Calculated properties

| Formula | Symmetry | System | Method | Remark | Surface energy [J/m2] |
|---|---|---|---|---|---|
| Ta4Pd3Te16 | C2/m | (401) face | r2SCAN+rVV10 | - | 0.3 |
| Ti2Se | Pnma | (011) face | r2SCAN | - | 1.4 |
| PdAg6 | R-3m | (10-17) face | r2SCAN | - | 1.0 |
| Cd2Si2AsP3 | C2 | (001) face | r2SCAN+rVV10 | perhaps lowered by a distortion | 1.0 |
| rutile GeO2 | P42/mnm | (301) surface | r2SCAN+rVV10 | - | 1.7 |
| Mg3MoO6 | R-3 | (12-32) face | r2SCAN+rVV10 | - | 1.2 |
| Sb5Se8 | F-43m | (331) face | r2SCAN+rVV10 | perhaps lowered by a distortion | 0.2 |
| cubic perovskite SrCoO3 | Pm-3m | (211) face | r2SCAN | - | 0.9 |
| Pd8Ge2As | C2/m | (100) face | r2SCAN | - | 1.3 |
| B2 CaCd | Pm-3m | (111) surface | r2SCAN | - | 0.8 |
| CdBeTe2 | I-42d | (110) face | r2SCAN+rVV10 | - | 0.5 |
| Ta2Ni3Ge | P63/mmc | (11-22) face | r2SCAN | - | 2.5 |
| LaSbS3 | Pna21 | (011) face | r2SCAN | - | 0.3 |
| Zr2RhAu5 | P4mm | (001) surface | r2SCAN | - | 1.1 |
| Fe8Pt | I4/mmm | (301) face | r2SCAN | - | 2.4 |
| double perovskite Sr2CuTeO6 | - | (100) face | r2SCAN+U | - | 1.3 |